Computed values

unsupported (-111) nanosheet comprising 6 cationic layers of m-Hf0.5Zr0.5O2 (P21/c), Hf and Zr in alternate planes, 2×1 cell, bare, doped with 1 Si for Hf per 88 Å² cell, dopants in the outermost cation layer by one-shot HSE06 on r2SCAN+rVV10 orbitals and geometries (remark: the same calculation in r2SCAN+rVV10 missed its lab check) → segregation energy, E(Si at this site) − E(Si at slab center) -1.339 eV per Si
a free-standing (010) film of 6 cation layers cut from polar orthorhombic (Pca21) HfO2, polar axis c, 2×1 cell, bare, doped with 1 Si for Hf per 53 Å² cell, dopants in the second cation layer at the face with the higher vacuum level before doping by r2SCAN+rVV10 (remark: this method missed its lab check) → segregation energy, E(Si at this site) − E(Si at slab center) -0.437 eV per Si